First-principles data

compound, system, functional, indium–antimony separation along the bond to the leaving group [angstrom], imaginary frequency magnitude [cm^-1]
second saddle point along the reaction path for In–Sb bond rupture by HBr in water-solvated In(OH)2(H2O)-SbH2 (cluster model for InSb), "3 further explicit waters, etchant at 1 mol/L, its parts already together, a path on which the metal first binds the new group; at this point: H transfer", B3LYP-D4/C-PCM, 2.776, 728